monoclinic Cs6Fe4O9 in C2 by r²SCAN -> largest atomic magnetic moment 3.49 μB, J_s 0.00 T, energetic preference for ferromagnetism over the lowest-lying alternative ordering -395 meV per magnetic atom
cubic BiNaTl2 in Fm-3m by r²SCAN -> magnetization M 0.0 Bohr magnetons per atom
tetragonal Ni4P2Y in P4_2/mnm by HSE -> calculated E_g 0.0 eV
monoclinic MnNiS4Sn in P2/m by r²SCAN (remark: the magnetic order is undecided) -> magnetization M 0.4 Bohr magnetons per atom
cubic Hf6Ir8Ni8Si7 in Fm-3m by PET-OMAD, quasi-harmonic to first order (on a structure that the potential relaxed and DFT didn't) -> direction-averaged linear CTE at 300 K (MLIP) 9.1 ×10⁻⁶ K⁻¹, average coefficient of linear thermal expansion between 300 and 1000 K from a machine-learned interatomic potential 9.7 ×10⁻⁶ K⁻¹, mean Grüneisen constant at 300 K using a machine-learned force field 2.10, linear thermal expansion coefficient along the a axis at 300 K from a machine-learning potential 9.1 ×10⁻⁶ K⁻¹, coefficient of thermal expansion in the b direction at 300 K calculated with a machine learning interatomic potential 9.1 ×10⁻⁶ K⁻¹, MLIP-predicted c-axis CTE at 300 K 9.1 ×10⁻⁶ K⁻¹
hexagonal Ca3Ga2In3Pd in P-62m, element: H by r²SCAN -> average binding energy of interstitial H 0.38 eV atom⁻¹, ΔV/V_0 on H insertion 0.7 %, number of H atoms inserted per formula unit 1, energy above competing phases after full H insertion 60 meV/atom, abs(ΔV)/number of H atoms inserted 1.4 Å^3
orthorhombic PW by GGA-PBE -> B_0 221 GPa
orthorhombic Al2Cs3H5 in Cmmm by HSE -> magnetization M 0.0 Bohr magnetons per atom
corundum-type Cr2O3 by HSE -> largest atomic magnetic moment 2.42 μB, J_s 0.00 T, energetic preference for ferromagnetism over the lowest-lying alternative ordering -58 meV per magnetic atom; vs experimental value: ordered moment 2.8 μB (for Cr, 4.2 K)
kesterite Ag2SnTe4Zn by r2SCAN+rVV10 -> magnetization M 0.0 Bohr magnetons per atom
LiBa2B5O10 in P21/m by r²SCAN -> density 3.93 g/cm^3, E_hull (compound itself excluded from the hull) -27 meV/atom, cohesive energy 6.46 eV atom⁻¹
rhombohedral IO3Rb in R3m by r2SCAN+rVV10 -> density 4.80 g/cm^3, E_hull (compound itself excluded from the hull) -122 meV/atom, cohesive energy 3.23 eV atom⁻¹; vs experimental value: density 4.56 g/cm³